| Crystal | Symmetry | Case | Theory | Remark | Result | experiment |
|---|---|---|---|---|---|---|
| Nb2TiC3 | #71 | - | r2SCAN meta-GGA | - | volume 11 Å³/atom | - |
| SnAgCs | #129 | - | r2SCAN+rVV10 | - | volume 35 Å³/atom | - |
| Ni2SiP | P21/m | - | r2SCAN meta-GGA | - | net magnetic moment 0.0 μB/atom | - |
| NaLiBa2B12Se2 | C2/m | - | r2SCAN meta-GGA | - | bulk modulus 77 GPa | - |
| Tc8Ti10BaGe2 | #129 | - | r2SCAN meta-GGA | - | volume 18 Å³/atom | - |
| HgCuAgSiSe4 | #82 | - | HSE06 hybrid DFT | - | computed band gap 0.9 eV | - |
| B3PS3 | #20 | carriers: holes | HSE06 with spin-orbit coupling where it matters, averaged at 300 K, over all directions | - | mean hole mass in HSE06 0.74 mₑ | - |
| Dy6Ni16Ge7 | Fm-3m | - | r2SCAN meta-GGA | - | density 9.68 g/cm³; energy above competing phases 42 meV/atom; states at Fermi level 0.71 per eV per atom | - |
| alpha-quartz SiO2 | - | - | DD-r2SCANH | - | computed band gap 10.5 eV | band gap 8.9 eV (hexagonal, direct) |
| Cu2LiAsS4 | #82 | (100) face | r2SCAN meta-GGA | - | surface energy 0.5 J/m2 | - |
| LuZr3N4 | Pm-3m | - | DFT-LDA | - | bulk modulus 266 GPa | - |
| MgCoAlO4 | Imma | - | r2SCAN meta-GGA | - | net magnetic moment 0.0 μB/atom | - |
| Ga4As2S3 | #36 | - | HSE06 hybrid DFT | - | computed least direct gap 2.76 eV; computed band gap with spin-orbit coupling 2.70 eV | - |
| FeSe | #119 | - | HSE06 hybrid DFT | - | computed band gap 2.6 eV | - |
| NbGaSi2N4 | #187 | - | r2SCAN meta-GGA | - | formation energy -1.0 eV/atom | - |
| Sr2CN2F2 | #194 | - | HSE06 hybrid DFT | - | computed band gap 5.0 eV | - |
| AlNi2Li | #225 | - | r2SCAN meta-GGA | - | shear modulus 62 GPa; Young's modulus 161 GPa | - |
| Ti5O | #15 | (11-2) face | r2SCAN meta-GGA | - | surface energy 2.2 J/m2 | - |
| B4O3N2 | P31m | - | r2SCAN+rVV10 | no self-trapped carrier was found | hole self-trapping energy 0.00 eV | - |
| Ti6BN3 | #11 | - | r2SCAN meta-GGA | - | density 4.96 g/cm³; energy above competing phases 97 meV/atom; cohesive energy 6.22 eV/atom; states at Fermi level 0.48 per eV per atom | - |
| Si3O11P2 | #165 | (01-11) face | r2SCAN+rVV10 | may be polar | surface energy 1.7 J/m2 | - |
| InMg2LiTe4 | #121 | - | an optimally tuned hybrid (PBE-based, with a spin-orbit correction) | - | computed excess of the least direct gap over the band gap, by the optimally tuned hybrid 0.00 eV | - |
| SnMgRb2O4 | #82 | (101) face | r2SCAN meta-GGA | may be polar | surface energy 0.8 J/m2 | - |
| IrAc3C4 | #12 | - | r2SCAN+rVV10 | - | shear modulus 35 GPa; Young's modulus 93 GPa | - |
| AuPd3N | #221 | (211) face | r2SCAN meta-GGA | - | surface energy 1.4 J/m2 | - |
| Ba6Si2O | #14 | - | r2SCAN meta-GGA | - | density 4.39 g/cm³; energy above competing phases 63 meV/atom; cohesive energy 3.57 eV/atom | - |
| LaBiS | P4/nmm | - | r2SCAN+rVV10 | - | bulk modulus 69 GPa | - |
| SnPO4 | #14 | - | r2SCAN meta-GGA | - | electron self-trapping energy 1.33 eV; depth of the self-trapped electron's level 3.15 eV; depth of the level of an electron self-trapped on Sn 3.15 eV | - |
| PtPdCd2Sm4O12 | #2 | - | the study of doping limits (r2SCAN, against HSE06's band edges) | - | p-type doping limit above the valence-band top 0.73 eV; n-type doping limit below the conduction-band bottom 1.02 eV; lower doping limit 0.73 eV | - |
| Zr3Si4SbSe | #38 | - | r2SCAN meta-GGA | - | bulk modulus 118 GPa | - |
| NbSnBaKO6 | #216 | - | r2SCAN meta-GGA | - | bulk modulus 173 GPa | - |
| KMn4Ir2As2 | P4/mmm | - | r2SCAN meta-GGA | - | net magnetic moment 0.0 μB/atom | - |